Simulation summary

amorphous SiO2 with 4.1×10¹⁴ OH/cm², reaction O-H* + Ru(EtCp)2 → O-Ru(EtCp)* + EtCpH (Ru(EtCp)2 = bis(ethylcyclopentadienyl)ruthenium) at a full inhibitor layer of 1,2,4-triazole (bound by triazole + OH* → C2H2N3* + H2O; 3.4 per nm²), less one molecule per cell,, 1.45 nm² supercell, gas pressure 10 Pa by transition-state theory on optB88-vdW//r2SCAN+rVV10 (remark: not checked against measurements; one patch of a glass that a learned potential made; the slab has a lower form; with estimated vibrations) -> 250 °C desorption rate constant of the gaseous product, as log10(k/s⁻¹) 7.4
Cu2O(100) with 5.6 bridging OH/nm² standing in for copper's native oxide, carrying the product of the reaction O-H* + MoO2Br2 → O-MoO2Br* + HBr, reaction MoO2Br* + H2 → MoHO2* + HBr, 1.43 nm² supercell, gas pressure 10 Pa by transition-state theory on r2SCAN+rVV10 (remark: not checked against measurements) -> 250 °C desorption rate constant of the gaseous product, as log10(k/s⁻¹) 11.6, log10 of the reaction probability at 250 °C -15.4
Ru(0001) (clean surface), reaction [C6H5N]H* + Hf(OtBu)4 → [C6H5N]Hf(OtBu)3* + tBuOH (Hf(OtBu)4 = tetrakis(tert-butoxo)hafnium) at a full inhibitor layer of aniline (bound by aniline → C6H6N* + ½ H2; 1.9 per nm²), 1.57 nm² supercell, gas pressure 10 Pa by transition-state theory on optB88-vdW//r2SCAN+rVV10 (remark: not checked against measurements; with estimated vibrations) -> 250 °C desorption rate constant of the gaseous product, as log10(k/s⁻¹) 9.1, log10 of the reaction probability at 250 °C -0.9
chlorinated m-HfO2(-111) (2.3 terminal Cl/nm², 6.9 bridging Cl/nm²), reaction Cl* + MoF6 → F* + MoF5Cl, 1.31 nm² supercell, gas pressure 10 Pa by transition-state theory on HSE06-D3(BJ)//r2SCAN+rVV10 (remark: not checked against measurements; includes the strain of a crowded layer) -> 250 °C desorption rate constant of the gaseous product, as log10(k/s⁻¹) 12.5
disordered RuO2 layer on Ru(0001), with 3.8 OH per nm² (a model of ruthenium's native oxide), carrying the product of O-H* + MoOCl4 → O-MoOCl3* + HCl, reaction MoOCl3* + H2 → MoHOCl2* + HCl, 1.57 nm² supercell, gas pressure 10 Pa by transition-state theory on r2SCAN+rVV10 (remark: not checked against measurements; one patch of a glass that a learned potential made) -> 250 °C desorption rate constant of the gaseous product, as log10(k/s⁻¹) 11.9, log10 of the reaction probability at 250 °C -11.8